Simulation summary

With transition-state theory on r2SCAN+rVV10 (no better than guessing on published processes), we obtain for the initial uptake of (2,4-dimethylpentadienyl)(ethylcyclopentadienyl)ruthenium after the inhibitor butanal (100 Pa; a full layer wherever it stays) on bare Ru(0001) as against amorphous SiO2 with 4.1 × 10¹⁴ OH/cm² (at 10 Pa precursor) (remark: this method missed its lab check on sticking probabilities; first steps on ideal surfaces, not a film's selectivity; one patch of a glass that a learned potential made; the slab has a lower form; this approach missed its lab check on selectivity; uptake on Ru(0001) may be too high; uptake on SiO2 is rough) a decadic logarithm of the uptake rate ratio r(Ru(0001))/r(SiO2) at 250 °C of -2.7 and a decadic logarithm of the uptake rate ratio r(Ru(0001))/r(SiO2) at 350 °C of -3.2.